Simulation summary

At the r²SCAN+rVV10 with HSE06 band edges level, S on F's site in AsSF in P21/m (in the growth that favours it most) shows a formation energy with Fermi level in mid gap of 0.53 eV.
At the r2SCAN level, a (0001) slab of NdAu3Al7 in R-3c, No. 167 (terminated by a half-occupied layer of Nd over 3 Al) shows a tensile surface stress averaged over directions of 1.2 N/m.
At the HSE06 level, a statistically disordered mixed crystal of Y0.125Gd0.875TiO3 in Pnma, No. 62 shows a calculated band gap of 2.08 eV.
According to r2SCAN, the (11-20) surface of Y6MoO12 in R-3 (ending in Y over O) has a tensile surface stress averaged over directions of 0.7 N/m.
At the r²SCAN+rVV10 level, the (0001) surface of CsCu3S2 in P-3m1 (ending in half a plane of Cs over S) shows a tensile surface stress averaged over directions of 0.0 N/m.
According to r2SCAN, a neutral vacant arsenic site (Va_As) in Ba-122 in I4/mmm, No. 139 (As-rich) has a unrelaxed formation energy of 3.73 eV and a change of net moment of 0.0 μB.
According to r2SCAN, La on Hf's site next to Sr on Hf's site in HfZrO4 in Pc (an ordered alloy) has a metastable transition level above valence band (-2/-3) of 0.57 eV.
At the r²SCAN+rVV10 level, Y3SeBr4Cl3 in P3m1 shows an energy above hull of 45 meV/atom, a cohesive energy of 4.63 eV/atom and a density of 3.66 g/cm³.